Calculations on Ca1 Pb2 S4 Sr1 (space group P4mm) (carriers: both) with a calculation of masses (PBEsol's bands fitted to HSE06's, with spin-orbit coupling) (remark: or more) yield a me* (HSE06, heaviest direction) of 50 m0.